Simulation summary

1. substitutional N on an O site with added F near the amorphous Al$_{2}$O$_{3}$/amorphous InGaZnO$_{4}$ interface, 2.5 Å into the a-InGaZnO$_{4}$ from interface 1: r2SCAN (remark: one site in one model; the glass itself may hold the carrier; includes a wider rearrangement of the stack; an unsure charge correction; the same calculation in HSE06 missed its lab check) transition level above valence band of amorphous InGaZnO4 (+4/-2) 1.18 eV
2. an O vacancy with added N near the interface of amorphous SiO2 on amorphous InGaZnO4, 0.3 Å into the amorphous SiO2 from interface 1: TASK (remark: one site in one model; the passivant doesn't stay bonded at the defect; includes a wider rearrangement of the stack; an unsure charge correction; its depth differs with its charge; the same calculation in HSE06 missed its lab check) transition level above valence band of amorphous InGaZnO4 (+5/+1) 0.99 eV